Simulation summary

linear response in r2SCAN run on Sc2Zn (I4/mmm) finished: EPC constant λ (r2SCAN, SOC-corrected where applicable) = 0.42